DFT results

the sodium titanium tin oxide Na8TiSn3O12 [C2] was studied in PW91 (remark: doubtful: it includes the strain energy of another functional's geometry), where its formation energy referenced to the C2/c phases of Na2TiO3 and Na2SnO3 equals 12.58 meV/atom.